DFT results

Compound	Symmetry	Case	Functional	Remark	Result
the 180° domain wall on (10-10) in wurtzite SiC	-	the zigzag inversion boundary IDB*, at +2% biaxial strain across the polar axis	r2SCAN+rVV10	not checked against measurements	γ_DW 435.2 mJ/m²; domain-wall sideways-motion barrier per unit area (entire wall advancing one step) 916.6 mJ/m²; depinning field for rigid motion of the whole domain wall at 0 K 37 MV/cm; polarization jump across the domain wall 367.2 μC/cm2
bare Si(100), with buckled dimers (p(2×2))	-	C atom (bonded to 2 H, O and C; C-O 1.50 Å, C-C 1.50 Å) of intact adsorbed Si(OEt)4, coverage 0.85 per nm²	PBEsol ΔSCF on r2SCAN+rVV10 geometries	its lab check passed, but had no case like this; at best metastable, as a reacted form is lower; less sure, as electrons probably drifted into a level that the hole pulls down	C 1s XPS peak position on a binding-energy scale zeroed at the adsorbate-free surface's vacuum level and calibrated with one measured line 291.83 eV
pair of neutral Ru and Xe atoms in vacuum	-	lowest state found, φ defined by V(r) = (Z_1Z_2e²/4πε_0r)φ(r)	scalar-relativistic r2SCAN	not checked against measurements	screening function of the repulsive pair potential at 2.4 Å 5.64e-05; screening function of the repulsive pair potential at 2.6 Å 2.92e-05; screening function of the repulsive pair potential at 2.8 Å 1.02e-05; screening function of the repulsive pair potential at 3 Å 1.52e-06; screening function of the repulsive pair potential at 3.25 Å -2.78e-06
dissociative attachment process e + ReO2F → O + ReOF⁻ in the gas phase	-	-	CCSD(T)//ωB97X-D3(BJ)	not checked against measurements; some of this molecule's thresholds have a large triples correction	0 K thermochemical limit for the reaction 4.64 eV
InGaZnO4	P2/m	Si on Ga's site next to a vacancy of In, Ga and Zn ordered in rows, charge -2, C1 symmetry, local vibrational mode: the 3rd highest of 4	DFT (r2SCAN)	-	fraction of the mode's kinetic energy on one O atom 1.66 Å from the defect Si atom 0.43; mode kinetic energy fraction on the defect Si 0.37; fraction of the mode's kinetic energy on one O atom 1.68 Å from the defect Si atom 0.08; fraction of the mode's kinetic energy on one O atom 1.63 Å from the defect Si atom 0.03
Hf(OMe)4 adsorbed on Ru(0001), with a full layer of H in fcc hollows	-	undissociated, 0.99 molecules/nm²	r2SCAN+rVV10	-	net charge of the adsorbed species by Bader partitioning -0.01 e; work function shift upon adsorption -0.90 eV
alpha-quartz silica	P3221, no. 154	Mg_Si-N_O pair, charge +2, spin 1/2, about C1 symmetry, nucleus: O with 1 N at 1.31 Å and 1 Si at 1.69 Å, 1.31 Å from the atom with the most spin	DD-PBE0 on HSE06 geometries	-	¹⁷O hyperfine coupling (A_xx + A_yy + A_zz)/3 -48.3 MHz; anisotropic part b of the ¹⁷O hyperfine interaction (A∥ = a_iso + 2b) -23.1 MHz; e²qQ/h for ¹⁷O -12.2 MHz; net spin within the atom's Voronoi cell 0.117 electrons
amorphous indium zinc oxide (In:Zn = 5:1 in atomic ratio) with interstitial hydrogen	-	-	HSE06 (relaxed in HSE06) + transition-state theory with r2SCAN prefactors	a learned potential made the glass; the activation energy is too high, to judge by measurements	standard deviation over samples of E_a for defect diffusion, charge state +1, T from 100 to 400 °C 0.14 eV